| Formula | Symmetry | System | Theory | Remark | Computed width of the largest electronic gap close to EF [eV] | Computed HOMO-LUMO gap [eV] |
|---|---|---|---|---|---|---|
| hexagonal WSeTe | P6_3mc, hexagonal | vanadium on the tungsten site, doped at 1 in 8, biaxially strained by -1.5% in the (0001) plane | r2SCAN+rVV10 | doubtful: the moment doesn't fit the electron count, so bands are partly filled on this k-mesh | 0.497 | 0.000 |